First-principles data

Crystal  Space group  Functional  Formation energy referenced to the F-43m phases of InP and AlP [meV atom⁻¹]
tetragonal AlInP2 (aluminum indium phosphide)  P-4m2  PET-OMat-S (machine-learned potential)  10.59